When Fe₄Pd₂PtNi (space group C2/m) is calculated with EAM (force field), the bulk elastic modulus is 158 GPa.
When Ir₅CoSi₂Ge (space group Pm) is calculated with MACE-MPA-0 (machine-learned potential), the bulk elastic modulus is 262 GPa.